We ran HSE06@PBE on the CsGeBr₂Cl (010) surface (Cm, No. 8) (12.0 Å film) and found that its ionization potential (IP) is 6.26 eV.
We ran r2SCAN+D4 on the ordered Cd₀.₅Hg₀.₅Se (11-20) surface (P3m1, No. 156) (6.6 Å film) and found that its ionization potential (IP) is 5.95 eV.
When a 2D slab of MoSeTe (P3m1, No. 156) (2 layers) is calculated with rev-vdW-DF2 (remark: doubtful), the ionization potential (IP) is 5.73 eV.
When the tetragonal SnF₂ (001) surface (6.2 Å film) is calculated with HSE06@PBE, the ionization potential (IP) is 6.59 eV.
When the (010) surface of Hg2SSe (Cm) (8.5 Å film) is calculated with DFT-PBE, the ionization potential (IP) is 5.51 eV.
When the Zn₃Si₂GeN₆ (10-10) surface (P31m, No. 157) (9.4 Å film) is calculated with DFT (LDA), the ionization potential (IP) is 5.56 eV.
We ran r2SCAN+D4 on a 2D slab of ordered InSe₀.₇₅S₀.₂₅ (C2/m, No. 12) (1 layer) (remark: doubtful) and found that its ionization potential (IP) is 6.35 eV.
When a 2D slab of PbGeS₃ (P2₁/c, No. 14) (1 layer) is calculated with DFT-PBE, the ionization potential (IP) is 5.66 eV.
When a 2D slab of ordered In₀.₅Ga₀.₅Se₀.₅Te₀.₅ is calculated with AM05 (remark: doubtful), the ionization potential (IP) is 4.80 eV.
When the ordered Ga₀.₅Al₀.₅As₀.₇₅Sb₀.₂₅ (11-20) surface (R3m, No. 160) (4.1 Å film) is calculated with DFT-PBEsol, the ionization potential (IP) is 5.31 eV.
When a 2D slab of AuI (P4₂/ncm, No. 138) (3 layers) is calculated with r2SCAN+rVV10, the ionization potential (IP) is 5.05 eV.
When the Al₂NP (100) surface (P-4m2, No. 115) (16.0 Å film) is calculated with PBEsol+D3, the ionization potential (IP) is 4.76 eV.
We ran HSE06@PBE on a neutral Se vacancy in a sheet of WSSe (36-atom cell) (remark: doubtful) and found that its ionization potential (IP) is 5.36 eV.
We ran DFT (r2SCAN) on the Nb₂O₅ (010) surface (Pmmn, No. 59) (6.4 Å film) and found that its ionization potential (IP) is 6.09 eV. In experiments on Nb2O5 (phase not stated), the ionisation energy is 7.79 eV.
When the B4 MgSe (11-20) surface (4.2 Å film) is calculated with r2SCAN+D3(BJ), the ionization potential (IP) is 6.68 eV.
When the (010) surface of CSi2N4 (P21/m) (4.1 Å film) is calculated with DFT-PBEsol, the ionization potential (IP) is 5.56 eV.
When the (10-10) surface of BaSr2O3 (P-3m1) (9.6 Å film) is calculated with DFT-PBEsol, the ionization potential (IP) is 2.66 eV.
We ran DFT-PBE on the Lu₂PBi (11-20) surface (R-3m, No. 166) (4.0 Å film) and found that its ionization potential (IP) is 4.38 eV.
When a sheet of BiGaS3 is calculated with RPBE, the ionization potential (IP) is 5.97 eV.
When a sheet of Sb2Se2Te (R3m) (2 layers) is calculated with DFT-PBE (remark: doubtful), the ionization potential (IP) is 4.39 eV.
When the CdS (11-20) surface (P6₃/mmc, No. 194) (3.8 Å film) is calculated with r2SCAN+D3(BJ), the ionization potential (IP) is 6.62 eV. Experimentally, CdS (P63mc) has an ionisation energy of 7.21 eV.
We ran DFT-PBEsol on the AgCaAs (11-20) surface (P6₃/mmc, No. 194) (8.8 Å film) and found that its ionization potential (IP) is 3.99 eV.
When a 2D slab of Pt₃ZrSeS₇ is calculated with DFT-PBE (remark: doubtful), the ionization potential (IP) is 6.24 eV.
When the (100) surface of Al4N3F3 (C2) (16.2 Å film) is calculated with DFT-PBEsol, the ionization potential (IP) is 4.83 eV.
When the hexagonal Na₃P (0001) surface (4.4 Å film) is calculated with DFT-PBEsol, the ionization potential (IP) is 2.60 eV.
When a (001) film of RbBr (about 10 Å thick) is calculated with DFT-PBEsol, the ionization potential (IP) is 5.85 eV.
When a 2D slab of LuYCl₆ is calculated with HSE03, the ionization potential (IP) is 9.15 eV.
When the NbYO₄ (001) surface (P2/c, No. 13) (5.3 Å film) is calculated with DFT-PBEsol, the ionization potential (IP) is 7.27 eV.
We ran HSE06@PBE on the wurtzite AlAs (11-20) surface (P6₃mc, No. 186) (4.0 Å film) and found that its ionization potential (IP) is 6.16 eV. In the lab, AlAs (F-43m) shows an ionisation energy of 6 eV.
We ran DFT-PBEsol on the Cu₃KS₂ (100) surface (C2/m, No. 12) (13.2 Å film) and found that its ionization potential (IP) is 3.38 eV.
We ran DFT (LDA) on the (001) surface of alpha-cristobalite SiO2 (P41212) (5.2 Å film) and found that its ionization potential (IP) is 8.29 eV. Experiment gives SiO2 (amorphous) an ionisation energy of 9.4 eV.
When the GaAl₂P₂As (11-20) surface (P3m1, No. 156) (7.8 Å film) is calculated with DFT (r2SCAN), the ionization potential (IP) is 5.76 eV.